First-principles data

## amorphous In-Ga-Zn oxide (In:Ga:Zn = 5:1:6), O atom (bonded to 2 In and 2 Zn; 3.38 Å from the defect) at an O vacancy holding two H (charge 0; as two H on metals; the missing O was bonded to 1 In, 1 Ga and 1 Zn; nearest metals Zn at 1.9 Å, Ga at 1.9 Å, In at 2.3 Å, Zn at 3.4 Å and Zn at 3.5 Å)
r2SCAN results
remark: not checked against measurements; a learned potential made the glass; with the core hole its sign may differ
initial-state chemical shift of the O 1s binding energy from its mean in the defect-free film: 0.43 eV
O 1s binding energy shift without final-state effects, relative to the same atom in the absence of the defect: 0.04 eV

## the reaction CH3CH2OH* → CH3CHOH* + H* on Rh(111)
harmonic transition-state theory on optB88-vdW//rev-vdW-DF2 results
remark: the same calculation in rev-vdW-DF2 missed its lab check on barriers
log10 k$_{fwd}$ (s⁻¹) at 200 °C: 6.4
log10 k$_{fwd}$ (s⁻¹) at 300 °C: 7.6
log10 k$_{fwd}$ (s⁻¹) at 400 °C: 8.4
log10 of the reverse rate constant in s⁻¹ at 300 °C, per site at unit coverages: 6.9
log10 of the reactive sticking coefficient at 300 °C: -2.0

## the gas-phase ion-pair formation e⁻ + InMe2(CH2tBu) → InMe2⁻ + CH2tBu⁺ (rearranged) + e⁻
r2SCAN-D4//ωB97X-D3(BJ) results
remark: not checked against measurements
thermochemical onset at 0 K: 7.61 eV

## a 5-atom Ru cluster on Ru(0001), lowest form found, unreacted with the surface
RPBE results
remark: the same calculation in r2SCAN+rVV10 missed its lab check
cluster binding energy per atom vs. separated adatoms on the surface (positive = bound): 0.42 eV
energy per metal atom referenced to the bulk phase of the metal: 0.78 eV
average binding energy per atom of the supported cluster, free-atom reference (positive = bound): 5.20 eV
E$_{frag}$ (3 + 2 atoms, fragments adsorbed): 0.96 eV

## amorphous SiO$_2$ surface with an OH density of 4.1 nm⁻², reaction [CHO2]* + Ru(EtCp)2 → EtCp* + [CHO2]Ru(EtCp) (Ru(EtCp)2 = bis(ethylcyclopentadienyl)ruthenium) at a full inhibitor layer of HCOOH (bound by HCOOH + OH* → CHO2* + H2O; 4.1 per nm²), 1.45 nm² periodic slab, gas held at 10 Pa
transition-state theory on r2SCAN+rVV10 results
remark: not checked against measurements; one patch of a glass that a learned potential made; the slab has a lower form; with estimated vibrations
k$_B$ T² d ln k$_{des}$/dT for the gaseous product at 250 °C: 1.07 eV
log10 A (s⁻¹) for desorption of the gaseous product at 250 °C: 19.0
log10 of the rate coefficient for desorption of the gaseous product in s⁻¹ at 250 °C: 8.7

## clean InP(110), reaction H2S(g) → SH* + H* (dissociative adsorption; SH goes to the In atom and H to the P atom) at two top atoms that surface each other across a trough (bare In and bare P), 1.47 nm² cell
r2SCAN+rVV10 results
length of the newly formed S–In bond in the product: 2.47 Å
length of the newly formed H–P bond in the product: 1.42 Å

## aqueous conversion of [VOCl2(OH)(H2O)]⁻ (distorted trigonal bipyramidal, doublet) to [VOCl2(OH)(H2O)2]⁻ (octahedral, doublet), mass-balanced with liquid-phase water
LC-ωPBE-D3(BJ)/SMD//B3LYP-D4 with no outer waters results
remark: not checked against measurements
standard Gibbs energy change at 25 °C: 16.5 kJ/mol

## scandium trialuminide (Al$_3$Sc) (Pm-3m), isolated [111] nanowire with a diameter of 0.78 nm, made, modeled as a periodic Al$_{15}$Sc$_5$ cell of 20 atoms
r2SCAN results
remark: not checked against measurements; magnetic here, unlike the bulk, perhaps spuriously
energy per atom relative to the bulk crystal at 0 K: 0.922 eV per atom
excess energy per unit nominal surface area at 0 K: 1.70 J/m2

## gas-phase reaction ReI3 → ReI2 + I
PBE0-D3(BJ) results
ΔH$_{diss}$(298 K) of the bond: 207.4 kJ/mol
reaction entropy at 298 K and 1 bar: 106 J/(mol K)

## AlSb (F-43m), Te on Sb's site, with the pure elements as reservoirs
HSE06 results
remark: not checked against measurements
defect formation energy E^f for a mid-gap Fermi level: 0.04 eV
q minimizing the formation energy E$_f$(q) at E$_F$ = E$_g$/2 above the VBM: 1 e
formation energy E$_f$ of the defect with charge +1 for a Fermi level at the top of the valence band: -0.84 eV
formation energy E$_f$ of the defect with charge -1 for a Fermi level at the top of the valence band: 2.53 eV

## Ag/h-BN (one Ag atom, pristine unsupported monolayer)
HSE06+rVV10 on r2SCAN+rVV10 geometries results
remark: the same calculation in r2SCAN+rVV10 missed its lab check
binding energy at the global-minimum site with respect to the free atom, positive if bound: 0.18 eV
energy at the top of the pass-through barrier, relative to the atom far from the sheet: 9.14 eV

## a 3-atom Ti cluster on bare β-Mo2N(001), lowest form found, unreacted with the surface
PBEsol results
remark: the same calculation in r2SCAN+rVV10 missed its lab check
cluster binding energy per atom vs. separated adatoms on the surface (positive = bound): 0.36 eV
energy per metal atom referenced to the bulk phase of the metal: 0.33 eV
average binding energy per atom of the supported cluster, free-atom reference (positive = bound): 5.50 eV